DFT results

Within PBEsol+DMFT, CuMo7N8 [P3m1, #156] (two widely spaced dopants) is found to have a maximum long-time d-shell magnetic moment in the paramagnetic phase of 0.152 Bohr magnetons and a maximum instantaneous local moment of a d shell of 1.682 Bohr magnetons.

NiCu2 [P-3m1, #164] was studied in PBEsol+DMFT, where its maximum long-time d-shell magnetic moment in the paramagnetic phase equals 0.192 Bohr magnetons and its maximum instantaneous local moment of a d shell equals 1.000 Bohr magnetons.